Calculated properties

Crystal	Symmetry	Theory	Remark	Result
Ca3InO	Pm-3m	r2SCAN	the magnetic order is undecided	max. atomic moment 0.11 μB; net magnetization 0.03 T; unsigned degree of spin polarisation at EF 9 %
InGa2Te3	No. 12	r²SCAN+rVV10	-	K0 23 GPa
MgIrO4	No. 14	r²SCAN+DMFT at 600 K	with mostly assumed scattering	paramagnetic DMFT electronic thermal conductivity at 600 K 7.0 W/m-K
chalcopyrite MgSiAs2	-	r²SCAN, without spin-orbit coupling, over all directions	-	effective mass of electrons 0.36 mₑ
ScMoSi	No. 62	r2SCAN	-	line resistivity at 8 nm linewidth and 300 K (square cross-section, r2SCAN with any spin-orbit coupling correction) 35.1 micro-ohm cm; r2SCAN Drude scattering time τ of electrons at 300 K, including any SOC correction 18.1 fs; Ziman resistivity ρe-ph at T = 77 K (r²SCAN plus SOC correction, if any) 2.96 micro-ohm cm; unscreened plasma frequency (r2SCAN, spin-orbit corrected where applicable) 2.95 eV; phonon-limited TCR at 300 K (r2SCAN, including any SOC correction) 0.396 % per K; ratio of the resistivity along the least conductive direction to that along the most conductive 2.29
Pt3Si4	C2/m	r²SCAN, from the optical spectrum	-	plasma frequency of the Drude term 6.34 eV
ZnAlSbTe	No. 29	r2SCAN	-	crystal density 4.89 g/cc; E_hull (compound itself excluded from the hull) 16 meV per atom; cohesive energy 2.87 eV/atom
Ba5Nb2O9(O2)	No. 15	r²SCAN, harmonic	-	lowest Γ-point optical phonon frequency (r2SCAN, negative if imaginary) -17 cm-1; highest Γ-point phonon frequency without LO-TO splitting (r2SCAN) 856 cm-1; lowest wavenumber of the cell-doubling phonons calculated with r2SCAN (negative if imaginary) -11 cm-1; r²SCAN minimum phonon frequency (negative if imaginary, otherwise set to 0) -17 cm-1; highest frequency in the r²SCAN phonon dispersion 856 cm-1